exchange reaction Co(CH2CHCH2)(CO)3(g) + AlI3(g) → CoI(CO)3(g) + Al(CH2CHCH2)I2(g) by ωB97X-D3(BJ) → Co-C distance (reacting bond in the first reactant) 1.99 Å, Co-C Mayer bond order (reacting bond in the first reactant) 1.93, Hirshfeld charge on the Co in the first reactant -0.02 e, Al-I distance (reacting bond in the second reactant) 2.43 Å, Al-I Mayer bond order (reacting bond in the second reactant) 1.29, Hirshfeld charge on the Al in the second reactant 0.35 e